- NiAs-type ScTe, Mg atom occupying a Sc lattice site, 12.5% Mg doping: GGA-PBEsol density of states within about 0.4 eV of the Fermi energy 0.701 states/eV per atom
- Zr3AlC2 MAX phase, O atom occupying a C lattice site, substituted fraction x = 1/12: r²SCAN density of states within about 0.4 eV of the Fermi energy 0.280 states/eV per atom
- orthorhombic LaYIrGa (010) surface in #38, film 10.4 angstroms in thickness: r²SCAN average nearest-neighbor distance 2.715 Å, extent of the slab's atomic coordinates along the surface normal 8.704 Å, minimum nearest-neighbour distance 2.523 Å
- hexagonal VPdS2 (11-20) surface in #187, film 4.6 angstroms in thickness: GGA-PBEsol surface energy γ 1.24 J/m²
- monoclinic Sr2Ga2Ge in #12, neutral vacancy on the Ge sublattice, 30-atom simulation cell: r²SCAN+D3(BJ)-ATM+SOC density of states within about 0.4 eV of the Fermi energy 0.429 states/eV per atom
- tetragonal TaPd (100) surface in #129, film 9.8 angstroms in thickness: MS1 (remark: doubtful: it includes the strain energy of another functional's geometry) surface energy γ 2.66 J/m²
- Ru2Co4NiPtAl8 in I4/mmm: DFT-LDA enthalpy of formation -0.71 eV/atom
- tetragonal NaBeP (100) surface in #129, film 13.1 angstroms in thickness: r²SCAN+D4 electron affinity (EA) 2.02 eV
- rhombohedral Ta4Nb3 in #166, neutral vacancy on the Ta sublattice (next to 4 Nb and 4 Ta), 28-atom simulation cell: optB88-vdW density of states within about 0.4 eV of the Fermi energy 1.254 states/eV per atom
- Ba3LaY3O9 in R3: GGA-PBEsol (remark: doubtful: the cell and its end members may not have kept one structure) excess enthalpy over a mechanical mixture of R3 Ba3Y4O9 and R3 Ba3La4O9 1.872 meV atom⁻¹
- CaNiGa4 in Pmma: r²SCAN density of states within about 0.4 eV of the Fermi energy 0.289 states/eV per atom
- Mg2FeCo3 in R-3m, Ga substituting for Co, 1 in 12: HSE (remark: doubtful) energy of substitution -0.35 eV